DFT results

* Pt2Rh2Ti3V (Fmmm): r²SCAN+SOC (remark: not the ground state; doubtful: it includes the strain energy of another functional's geometry) energy of mixing from V2RhPt and Ti2RhPt in the P4/mmm structure 20.38 meV/atom